HSE06 predicts that a regular Si-Si bond near the interface of SiO$_2$ on Si(001) after nitridation of the SiO$_2$, with 2 Cl atoms added (located in Si, interface 1 at a distance of 1.2 Å) (remark: one site in one model; a metastable level; the passivant doesn't stay bonded at the defect; this method missed its lab check) has an energy of the -1/-2 charge transition level above the valence-band maximum of silicon of 0.63 eV.